First-principles data

GGA-PBEsol run on cubic TiN in #225, Ta randomly substituted for Ti, defect-to-lattice-site ratio 12.0:100, corresponding to 24% of the titanium positions finished: DOS at EF = 0.44 states/(eV atom)
GGA-PBEsol run on hexagonal Al3Y in #194, antisite mixing between the sublattices, LRO parameter 0.75, ordered = 1, random = 0 (remark: the lattice partly rebuilt itself on relaxing) finished: DOS at EF = 0.44 states/(eV atom), energy per atom relative to the perfect crystal = 0.132 eV per atom
PBEsol on rescaled r2SCAN geometries run on cubic PtAl2 in #225, unsupported 0.79-nm-thick nanosheet with (100) faces, made, 5 atomic layers, symmetric Al termination finished: DOS at EF = 0.399 states/(eV atom)
r²SCAN run on Ni2Si in Pnma, free-standing 0.57 nm diameter [010] nanowire, 9 atoms per repeat, as Ni6Si3 (remark: magnetic here, unlike the bulk, perhaps spuriously; functionals differ widely on its moments; another spin state competes) finished: DOS at EF = 0.494 states/(eV atom)
GGA-PBEsol run on Ni3Al in Pm-3m, randomly placed Al vacancies, 5.8 per 100 lattice sites, or 23% of the Al sites, begun with parallel moments (remark: any ferromagnetism of this host is weak, and may not be real) finished: DOS at EF = 0.89 states/(eV atom)
LDA on PBEsol geometries run on ZrN in Fm-3m, randomly placed W atoms on Zr sites, 12.0 per 100 lattice sites, or 24% of the Zr sites finished: DOS at EF = 0.31 states/(eV atom)
LDA on PBEsol geometries run on Al3Sc in Pm-3m, randomly placed Zn atoms on Al sites, 5.8 per 100 lattice sites, or 8% of the Al sites finished: DOS at EF = 0.32 states/(eV atom)
GGA-PBEsol run on amorphous Ru36Si24O40, melt-quenched (remark: its elements have begun to separate, so it may depend on the cell's size; a learned potential made the glass) finished: DOS at EF = 0.45 states/(eV atom)
r²SCAN run on hexagonal Re in #194, unsupported 0.42-nm-thick nanosheet with (10-11) faces, made, 4 atomic layers thick, outermost Re layer on each side 0.35 Å from the subsurface layer before relaxation finished: DOS at EF = 0.993 states/(eV atom)
RPBE on rescaled r2SCAN geometries run on hexagonal Ti in #194, unsupported 0.93-nm-thick nanosheet with (0001) faces, made, 4-layer slab (remark: the relaxation wasn't fully converged; functionals differ widely on its moments) finished: DOS at EF = 1.70 states/(eV atom)
PBEsol on rescaled r2SCAN geometries run on tetragonal TaAs in #109, unsupported 0.59-nm-thick nanosheet with (001) faces, made, 4 atomic layers thick, inequivalent surfaces, Ta-terminated top covered by an ordered hydrogen overlayer at 8.4 atoms nm⁻² (remark: functionals differ widely on its moments) finished: electronic density of states D(EF) per atom of the conducting material = 0.881 states/(eV atom)
LDA on PBEsol geometries run on hexagonal Ru in #194, As randomly substituted for Ru, N_defects/N_sites = 12.0/100 finished: DOS at EF = 0.85 states/(eV atom)